Calculated properties

EuFCl [P4/nmm], +2% uniaxial strain along [001] by GGA-PBEsol => electron effective mass 1.00 electron masses
BeCd3TeS3 [Amm2] by r²SCAN => electron effective mass 0.18 electron masses
cesium selenide CsSe3 [P-1] by GGA-PBEsol => electron effective mass 0.92 electron masses
tantalum cobalt silicide TaCoSi [R-3m] by HSE => electron effective mass 2.60 electron masses
Pt2NiPdO8 [P-1] by r²SCAN+rVV10 (remark: doubtful) => electron effective mass 1.85 electron masses
C6H5NO3 [P21/m], at 1 GPa by vdW-DF3-opt1 => electron effective mass 2.23 electron masses
barium lead telluride BaPb2Te3 [P-3m1], +1% biaxial strain in the (0001) plane, other dimensions held by rMS-RPBEl => electron effective mass 0.20 electron masses
β-Li3TaO4 [C2/c], +1% uniaxial strain along [001] by GGA-PBEsol => electron effective mass 1.53 electron masses
B2Al2P3Sb [Cm] by GAM => electron effective mass 0.37 electron masses
cesium sodium bromide CsNaBr2 [P4/nmm] by HSE12s => electron effective mass 0.37 electron masses
BaVAsO6 [P-31m] by GGA-PBEsol => electron effective mass 1.59 electron masses
Zn2Cd3SeTe4 [Cm] by r²SCAN => electron effective mass 0.10 electron masses